[HSE06] MgCdZn₂Se₄ in I4̄2m: computed Eg = 2.4 eV
[PBE0] Ba₃PbBi₄O₁₂ in P1: computed Eg = 1.7 eV
[r2SCAN] Na₆SbAsO₆ in Fmm2: computed Eg = 3.4 eV
[r2SCAN+U] Li₂CaTiO₄ in I4̄2m: computed Eg = 5.0 eV
[HSE06] Sr3Ga2O5Cl2 in I4/mmm: computed Eg = 3.6 eV
[r2SCAN+rVV10] Rb₂Mg₂BrCl₅ in P4/mmm: computed Eg = 4.2 eV
[HSE06] Sb4Si3O12 in I-43d: computed Eg = 5.4 eV
[HSE06] H₇Si₁₄C₁₄O₃ in R3̄: computed Eg = 4.2 eV